Simulation summary

intermetallic PtNi4CuAl6 in Pm, monoclinic by PET-OMat-S (machine-learned potential) (remark: without LO-TO splitting) -> highest zone-center phonon 367 cm⁻¹
yttrium monotelluride (YTe) in P63/mmc, hexagonal by GGA-PBEsol (remark: doubtful: it includes the strain energy of another functional's geometry) -> energy relative to the P-6m2 structure -29.27 meV/atom
strontium calcium zirconium oxide (SrCaZr2O6) in P4/mmm, tetragonal by SevenNet-0 (machine-learned potential) -> lowest optical phonon at the zone centre (negative if imaginary) -148.1 cm⁻¹
manganese rhenium oxide (Mn2Re2O7) in Fd-3m, cubic by GGA-PBEsol -> density of states within about 0.4 eV of the Fermi level 0.743 states/eV per atom, spin polarisation near the Fermi level -3.40 %, largest spin moment on one atom 4.413 μB